First-principles data

Q: What does DFT-LDA give for a neutral In antisite on the As site (next to 4 Ga) in tetragonal In4Ga2P3As3 in P-4m2 (24-atom cell)?
A: The calculated HOMO-LUMO energy gap ΔEHL is 0.000 eV.

Task: estimate the HSE06 hybrid DFT result for a (11-20)-oriented film of Zr2InN (about 10 Å thick (on the ordered crystal's own axes), with Ga for the outermost In).
Answer: work function Φ 3.13 eV